Simulation summary

Formula	Case	Theory	Remark	Result
indium zinc oxide (amorphous, 1 In per 2 Zn)	In atom (bonded to 6 O at 2.12 to 2.22 Å), non-defective cell, melt-quench realization 7	r2SCAN with semicore states	such values missed their lab check, which had only other elements; a learned potential made the glass	quadrupole coupling C_Q of ¹¹⁵In -187 MHz
amorphous In-Ga oxide (In:Ga = 2:1)	In atom (bonded to 6 O at 2.13 to 2.37 Å), defect-free, quenched sample 5	r2SCAN with semicore states	such values missed their lab check, which had only other elements; a learned potential made the glass	quadrupole coupling C_Q of ¹¹⁵In 237 MHz
non-crystalline In–Ga–Zn oxide with [In]:[Ga]:[Zn] = 2:3:1	In atom (bonded to 5 O at 2.07 to 2.23 Å) (the higher in coupling of 2 such), non-defective cell, melt-quench realization 4	r2SCAN with semicore states	such values missed their lab check, which had only other elements; a learned potential made the glass	quadrupole coupling C_Q of ¹¹⁵In 364 MHz
amorphous In2O3	In atom (neighbours O at 2.16, 2.20, 2.20, 2.20 and 2.21 Å; H at 1.90 Å; nearest metal In at 3.10 Å; 1.9 Å from the defect) at an O vacancy holding one H (charge +1; as H on metal; the missing O was bonded to 4 In; nearest metals In at 2.0 Å, In at 2.1 Å, In at 2.2 Å, In at 2.9 Å and In at 3.5 Å)	r2SCAN meta-GGA	such values missed their lab check, which had only other elements; a learned potential made the glass	quadrupole coupling C_Q of ¹¹⁵In 88 MHz; field-gradient asymmetry η 0.36
indium gallium oxide (amorphous, 1 In per 2 Ga)	In atom (bonded to 5 O at 2.08 to 2.22 Å), non-defective cell, melt-quench realization 4	r2SCAN with semicore states	such values missed their lab check, which had only other elements; a learned potential made the glass	quadrupole coupling C_Q of ¹¹⁵In 330 MHz
indium zinc oxide (amorphous, 2 In per 1 Zn)	In atom (bonded to 6 O; 3.62 Å from the defect) at interstitial H (charge -1; as H on metal; nearest metals In at 1.7 Å, Zn at 1.8 Å, In at 2.1 Å, In at 3.3 Å and In at 3.4 Å)	HSE06 on r2SCAN geometries	such values missed their lab check, which had only other elements; a learned potential made the glass; usually not the lowest form at this charge; the sign means little, as η is near 1	quadrupole coupling C_Q of ¹¹⁵In 237 MHz
amorphous In-Zn oxide (In:Zn = 5:1)	In atom (bonded to 6 O; 3.96 Å from the defect) at an O vacancy holding one H (charge -1; as H on metal; the missing O was bonded to 3 In; nearest metals In at 1.7 Å, In at 2.0 Å, In at 2.3 Å, In at 2.9 Å and Zn at 3.4 Å)	HSE06 on r2SCAN geometries	such values missed their lab check, which had only other elements; a learned potential made the glass; the structure isn't a minimum in HSE06; it may ionize in a larger cell; metals trap two of the electrons, and in HSE06 such forms are almost never as stable as charge +1	quadrupole coupling C_Q of ¹¹⁵In -244 MHz
non-crystalline In–Ga–Zn oxide with [In]:[Ga]:[Zn] = 3:1:1	In atom (bonded to 6 O; 3.71 Å from the defect) (the lower in coupling of 2 such) at an O vacancy holding one H (charge -1; as H on metal; the missing O was bonded to 2 In, 1 Ga and 1 Zn; nearest metals Zn at 2.0 Å, Ga at 2.1 Å, In at 2.3 Å, In at 2.5 Å and In at 3.2 Å)	HSE06 on r2SCAN geometries	such values missed their lab check, which had only other elements; a learned potential made the glass; it may ionize in a larger cell; metals trap two of the electrons, and in HSE06 such forms are almost never as stable as charge +1	quadrupole coupling C_Q of ¹¹⁵In -99 MHz
non-crystalline In–Ga–Zn oxide with [In]:[Ga]:[Zn] = 2:1:1	In atom (bonded to 6 O; 3.66 Å from the defect) at an O vacancy (charge 0; the missing O was bonded to 2 In, 1 Ga and 1 Zn; nearest metals Ga at 2.2 Å, Zn at 2.2 Å, In at 2.3 Å, In at 2.6 Å and In at 3.0 Å)	HSE06 on r2SCAN geometries	such values missed their lab check, which had only other elements; a learned potential made the glass; includes a lasting rearrangement of the glass	quadrupole coupling C_Q of ¹¹⁵In 210 MHz
non-crystalline In–Ga–Zn oxide with [In]:[Ga]:[Zn] = 1:1:4	In atom (neighbours O at 2.02, 2.05, 2.09 and 2.12 Å; nearest metal Zn at 3.06 Å; 2.63 Å from the defect) at an O vacancy (charge +2; the missing O was bonded to 1 In, 1 Ga and 2 Zn; nearest metals Zn at 2.6 Å, In at 2.6 Å, Ga at 2.7 Å, Zn at 2.8 Å and Ga at 3.2 Å)	r2SCAN meta-GGA	such values missed their lab check, which had only other elements; a learned potential made the glass	quadrupole coupling C_Q of ¹¹⁵In 274 MHz; field-gradient asymmetry η 0.37
amorphous In-Zn oxide (In:Zn = 1:5)	In atom (bonded to 6 O; 3.85 Å from the defect) at interstitial H (charge -1; as a hydroxyl; nearest metals Zn at 2.4 Å, Zn at 2.4 Å, Zn at 2.6 Å, Zn at 2.8 Å and In at 2.9 Å)	r2SCAN meta-GGA	such values missed their lab check, which had only other elements; a learned potential made the glass; it may ionize in a larger cell; metals trap two of the electrons, and in HSE06 such forms are almost never as stable as charge +1	quadrupole coupling C_Q of ¹¹⁵In 135 MHz; field-gradient asymmetry η 0.51
non-crystalline In–Ga–Zn oxide with [In]:[Ga]:[Zn] = 3:1:2	In atom (bonded to 5 O and 1 H; to 6 O without the defect; 1.97 Å from the defect) at an O vacancy holding one H (charge +1; as H on metal; the missing O was bonded to 3 In and 1 Ga; nearest metals Ga at 1.9 Å, In at 2.2 Å, In at 2.3 Å, In at 2.7 Å and Zn at 3.0 Å)	LAK on r2SCAN geometries	such values missed their lab check, which had only other elements; a learned potential made the glass	quadrupole coupling C_Q of ¹¹⁵In 218 MHz
non-crystalline In–Ga–Zn oxide with [In]:[Ga]:[Zn] = 4:1:1	In atom (neighbours O at 2.09, 2.09, 2.13, 2.15, 2.29 and 2.48 Å; nearest metal Zn at 2.98 Å; 3.23 Å from the defect) at interstitial H (charge +1; as a hydroxyl; nearest metals In at 2.7 Å, Zn at 2.7 Å, Zn at 2.8 Å, In at 2.8 Å and In at 2.9 Å)	r2SCAN meta-GGA	such values missed their lab check, which had only other elements; a learned potential made the glass	quadrupole coupling C_Q of ¹¹⁵In -176 MHz; field-gradient asymmetry η 0.55
underdense amorphous InGaZnO₄ of density 4.75 g/cm³	In atom (bonded to 6 O; to 5 O without the defect; 2.99 Å from the defect) at interstitial H (charge -1; as a hydroxyl; nearest metals Zn at 2.6 Å, Zn at 2.7 Å, In at 3.0 Å, Ga at 3.5 Å and In at 3.8 Å)	HSE06 on r2SCAN geometries	such values missed their lab check, which had only other elements; a learned potential made the glass; the structure isn't a minimum in HSE06; metals trap two of the electrons, and in HSE06 such forms are almost never as stable as charge +1; includes a lasting rearrangement of the glass	quadrupole coupling C_Q of ¹¹⁵In -304 MHz
amorphous In-Ga-Zn oxide (In:Ga:Zn = 2:1:3)	In atom (bonded to 5 O; 2.88 Å from the defect) at interstitial H (charge +1; as a hydroxyl; nearest metals Zn at 2.3 Å, Ga at 2.5 Å, Ga at 2.6 Å, In at 2.6 Å and In at 2.9 Å)	r2SCAN meta-GGA	such values missed their lab check, which had only other elements; a learned potential made the glass	quadrupole coupling C_Q of ¹¹⁵In 89 MHz; field-gradient asymmetry η 0.19
non-crystalline In–Ga–Zn oxide with [In]:[Ga]:[Zn] = 5:1:6	In atom (bonded to 5 O; 3.16 Å from the defect) at interstitial H (charge -1; as a hydroxyl; nearest metals Zn at 2.3 Å, Zn at 2.4 Å, Zn at 2.5 Å, In at 2.9 Å and Zn at 2.9 Å)	r2SCAN meta-GGA	such values missed their lab check, which had only other elements; a learned potential made the glass; it may ionize in a larger cell; metals trap two of the electrons, and in HSE06 such forms are almost never as stable as charge +1; includes a lasting rearrangement of the glass	quadrupole coupling C_Q of ¹¹⁵In 247 MHz; field-gradient asymmetry η 0.74